Calculated properties

SrSnSe2 [P4/mmm] by r2SCAN+rVV10 -> hole mass (in the ab plane) 0.054 m_e, hole mass (along c) 0.068 m_e
GaAl3O6 [R-3] by r2SCAN shifted to the HSE06 gap -> onset of direct absorption at 1 per μm 6.96 eV, theoretical onset above band gap 0.07 eV, onset of direct absorption at 10 per μm 7.55 eV, direct absorption at 589 nm 0.00 per μm, efficiency of an ideal solar cell 0.5 μm thick by direct absorption 0.0 %
ScCoNiSi2 [I-4m2] by DFT (r2SCAN) -> colour CIELAB (L*) 70, colour CIELAB (a*) 7, colour CIELAB (b*) 0.00, colour CIELAB (C*) 7
Cu2NiTe3 [P2_1/m] by r2SCAN+rVV10 -> unscreened plasma energy of free electrons 3.65 eV, least unscreened plasma energy over polarisations 2.12 eV, lowest plasmon 16.89 eV, plasmonic quality −ε1/ε2 at 633 nm 0.75, sunlight absorbed by an opaque piece 43 %, daylight through a 10 nm film 52 %
Tl3Mg2NpSe6 [C2/m] by r2SCAN+rVV10 -> formation energy -1.0 eV/atom
Ba2NiF6 [P-3m1] by r2SCAN+U -> hole mass (in the ab plane) 15 m_e
CaLaFeTiO6 [Pc] by hybrid DFT (HSE06) -> theoretical least direct gap 3.53 eV
Sr3In2As4 [Pnnm] by r2SCAN+rVV10 -> bulk over shear modulus 1.56, longitudinal sound speed 4.04 km/s, transverse sound speed 2.37 km/s, mean sound speed 2.63 km/s, Debye temperature 256 K, minimum lattice thermal conductivity 0.52 W/(m K)
Cs2MoAs2O9 [P-1] by DFT (r2SCAN) -> formation energy -1.8 eV/atom
NaAlAsH [P6_3mc] by DFT (r2SCAN) -> energy above hull 0.0 meV/atom, cohesive energy 3.02 eV/atom, density 2.81 g/cm³
MnHf(AsO4)2 [I-4m2] by hybrid DFT (HSE06) -> theoretical least direct gap 4.14 eV, theoretical band gap with spin-orbit coupling 4.12 eV
KEu2I5 [P2_1/c] by r2SCAN+rVV10 -> bulk over shear modulus 1.91, longitudinal sound speed 2.61 km/s, transverse sound speed 1.45 km/s, mean sound speed 1.61 km/s, Debye temperature 142 K, minimum lattice thermal conductivity 0.27 W/(m K)